Calculated properties

Formula	Space group	System	measured	Functional	Net moment [μB per atom]
BeMnSe2	I-42d	-	-	DFT (LDA)	0.0
Ti2Cr2CN3	Cmm2	-	-	SCAN+rVV10	0.0
L10 NiFe	-	-	Fe0.5Ni0.5 (alloy, Fm-3m): saturation moment per atom = 1.56 μB (single crystal, 300 K, disordered, volume magnetization)	r2SCAN+SOC	1.7
W2Fe3Si	P6_3/mmc	ferromagnetic alignment	-	DFT (LDA)	0.6